DFT results

Calculations on breakdown of Ru(CO)2 already adsorbed on Al/Ru-terminated RuAl(110) into Ru(CO)* and CO* with harmonic transition-state theory on RPBE//rev-vdW-DF2 yield a log10 of the forward rate constant in s⁻¹ (200 °C) of 11.2, a log10 of the forward rate constant in s⁻¹ (300 °C) of 11.6, a log10 of the forward rate constant in s⁻¹ (400 °C) of 11.9 and a log10 of the backward rate constant in s⁻¹ (300 °C, per site at unit coverages) of 11.5.

Calculations on the reaction MoH2(EtCp)2* → MoH(EtCp)2* + H* on Mo(110) precovered with 9.1 CO per nm² (1.75 nm² cell) with harmonic transition-state theory on optB88-vdW//rev-vdW-DF2 (remark: the same calculation in rev-vdW-DF2 missed its lab check on clean surfaces' barriers; an adsorbate's ring lies on the surface, and has nearly left its metal; an adsorbed state may be short-lived; may be too fast, as any rise to the separated fragments isn't counted) yield a log10 of the forward rate constant in s⁻¹ (200 °C) of 9.9, a log10 of the forward rate constant in s⁻¹ (300 °C) of 10.5 and a log10 of the forward rate constant in s⁻¹ (400 °C) of 10.9.